When MnKP<sub>3</sub>O<sub>9</sub> (R3) is calculated with r²SCAN+U, the electron effective mass m* is 0.56 m_e.

When Na2CoTeO6 (Cc, monoclinic) is calculated with HSE06, the maximum magnitude of the atomic-sphere moment μ(Co) is 0.96 μB.

When Zn<sub>5</sub>Mo (Cmmm) is calculated with r²SCAN, the imaginary part of the interband dielectric function at 0.5 eV is 25, the imaginary part of the interband dielectric function at 0.75 eV is 19, the imaginary part of the interband dielectric function at 1 eV is 17, the imaginary part of the interband dielectric function at 1.25 eV is 21, the imaginary part of the interband dielectric function at 1.5 eV is 21 and the imaginary part of the interband dielectric function at 2 eV is 20.

When Rh<sub>2</sub>MgSb (P4/mmm) is calculated with r²SCAN, the real part ε<sub>1</sub> of the complex permittivity for 633 nm light is 0.88 and the ε<sub>2</sub> at 633 nm is 16.

We ran r²SCAN on Au<sub>3</sub>Ba<sub>2</sub>Si (Pmm2) and found that its DOS at the Fermi level (SOC included) is 0.52 per eV per atom.

When BaLaCuRuO6 (I-4) is calculated with r²SCAN+U, the n(Cu 3d) per atom summed over filled states is 9.2, the mean energy of the filled copper 3d states measured from the valence band edge is -3.88 eV, the n(Ru 4d) per atom summed over filled states is 5.6, the mean energy of the filled ruthenium 4d states measured from the valence band edge is -4.26 eV, the n(O 2p) per atom summed over filled states is 5.0 and the mean energy of the filled oxygen 2p states measured from the valence band edge is -2.90 eV.

When ZnLiKCl<sub>4</sub> (P2<sub>1</sub>/m) is calculated with r²SCAN+rVV10, the distance between the nearest zinc and chlorine atoms is 2.22 angstrom, the distance between the nearest lithium and chlorine atoms is 2.38 angstrom and the distance between the nearest potassium and chlorine atoms is 3.11 angstrom.

When C<sub>12</sub>H<sub>12</sub>IN<sub>3</sub>O (P-1) is calculated with r²SCAN+rVV10, the main component V<sub>zz</sub> of the EFG tensor at O is -15.6 ×10²¹ V/m², the η<sub>Q</sub>(O) is 0.04, the magnitude of the O quadrupole coupling constant is 9.68 MHz, the position of the highest-frequency peak in the oxygen NQR spectrum is 2.90 MHz, the main component V<sub>zz</sub> of the EFG tensor at I is 116 ×10²¹ V/m² and the η<sub>Q</sub>(I) is 0.00.

When Al<sub>6</sub>AgTi (P-6m2) is calculated with r²SCAN, the main component V<sub>zz</sub> of the EFG tensor at Ti is -0.59 ×10²¹ V/m², the η<sub>Q</sub>(Ti) is 0.00, the magnitude of the Ti quadrupole coupling constant is 3.54 MHz, the position of the highest-frequency peak in the titanium NQR spectrum is 0.758 MHz, the main component V<sub>zz</sub> of the EFG tensor at Ag is 0.42 ×10²¹ V/m² and the η<sub>Q</sub>(Ag) is 0.00.

When ordered Cs<sub>0.75</sub>K<sub>0.25</sub>Br (Cmmm) is calculated with r²SCAN+rVV10, the electron effective mass m* is 0.39 m_e.

When Ba4LaTiNb3O15 (P3m1) is calculated with r²SCAN shifted to the HSE06 gap, the ordinary refractive index at 589 nm is 2.27 and the c-axis refractive index at 589 nm is 2.20.

When Hg<sub>2</sub>SBrCl (C2/m) is calculated with r²SCAN+rVV10 shifted to the HSE06 gap, the principal index of refraction at λ = 589 nm with vibration direction 24° from c is 2.19, the 589 nm refractive index along an indicatrix axis inclined at 45° to a is 2.45 and the refractive index for 589 nm light polarised parallel to the b-axis is 2.50.